DFT results

DFT-PBEsol run on Mn7Fe (Fm-3m) finished: lattice constant a = 6.903 Å, density = 8.891 g/cm³, mean distance to the nearest neighbour = 2.441 Å